First-principles data

ωB97M-V//ωB97X-D3(BJ) gives the unimolecular decomposition SiClBr2I⁻ → I + SiClBr2⁻ in vacuum (remark: not checked against measurements) a dissociation energy at 0 K of 1.22 eV.

ωB97M-V//ωB97X-D3(BJ) gives the gas-phase dissociation C2F5CN⁻ (much stretched) → C2F5 + CN⁻ (parent molecule: pentafluoropropionitrile) (remark: not checked against measurements) a dissociation energy at 0 K of 1.23 eV.

ωB97M-V//ωB97X-D3(BJ) gives the dissociation of Co(CO)2(NO)(N2)⁺ into Co(CO)2(NO) and N2⁺ in the gas phase (remark: not checked against measurements; spin-contaminated) a dissociation energy at 0 K of 9.13 eV.

ωB97M-V//ωB97X-D3(BJ) predicts that the gas-phase dissociation FeCp(OH)⁺ → Fe(OH) + Cp⁺ (remark: not checked against measurements; a ground state's spin is unsure; spin-contaminated) has a dissociation energy at 0 K of 4.10 eV.

ωB97M-V//ωB97X-D3(BJ) gives the gas-phase dissociation ZrCl3(OEt)⁻ → ZrCl2(OEt) + Cl⁻ (remark: not checked against measurements) a dissociation energy at 0 K of 2.43 eV.

ωB97M-V//ωB97X-D3(BJ) predicts that the gas-phase dissociation SbH2(OEt)⁻ → SbH2⁻ + OEt (remark: not checked against measurements; a structure keeps a stray imaginary mode) has a dissociation energy at 0 K of 1.39 eV.

ωB97M-V//ωB97X-D3(BJ) predicts that the gas-phase dissociation TiCpBr2⁻ → TiCpBr⁻ + Br (remark: not checked against measurements; a ground state's spin is unsure) has a dissociation energy at 0 K of 4.81 eV.

ωB97M-V//ωB97X-D3(BJ) gives the gas-phase dissociation HfBr(NMe2)⁻ → HfBr⁻ + NMe2 (remark: not checked against measurements) a dissociation energy at 0 K of 4.16 eV.

ωB97M-V//ωB97X-D3(BJ) gives the gas-phase dissociation Te(vinyl)Cl⁻ → TeCl⁻ + C2H3 (remark: not checked against measurements) a dissociation energy at 0 K of 1.90 eV.

ωB97M-V//ωB97X-D3(BJ) gives the unimolecular decomposition SOCl2⁻ → Cl + SOCl⁻ in vacuum (remark: not checked against measurements; a ground state's spin is unsure) a dissociation energy at 0 K of 2.79 eV.

ωB97M-V//ωB97X-D3(BJ) gives the gas-phase dissociation Sn(NH2)3⁻ → Sn(NH2)2⁻ + NH2 (remark: not checked against measurements) a dissociation energy at 0 K of 3.16 eV.

ωB97M-V//ωB97X-D3(BJ) predicts that the gas-phase dissociation Sn(OH)(OiPr)⁻ → Sn(OH)⁻ + OiPr (remark: not checked against measurements) has a dissociation energy at 0 K of 3.39 eV.

ωB97M-V//ωB97X-D3(BJ) predicts that the gas-phase dissociation Nb(vinyl)Cl4⁻ → NbCl4⁻ + C2H3 (remark: not checked against measurements) has a dissociation energy at 0 K of 2.22 eV.

ωB97M-V//ωB97X-D3(BJ) predicts that the gas-phase dissociation HfCl3(SMe)⁺ → HfCl2(SMe)⁺ (rearranged) + Cl (remark: not checked against measurements) has a dissociation energy at 0 K of 3.26 eV.

ωB97M-V//ωB97X-D3(BJ) gives gas-phase fragmentation of the TaHCl3⁻ anion to H⁻ and neutral TaCl3 (remark: not checked against measurements; a ground state's spin is unsure; spin-contaminated) a dissociation energy at 0 K of 3.74 eV.

ωB97M-V//ωB97X-D3(BJ) predicts that the gas-phase dissociation RhCp(CO)(N2)⁺ → RhCp(CO)⁺ + N2 (remark: not checked against measurements) has a dissociation energy at 0 K of 0.81 eV.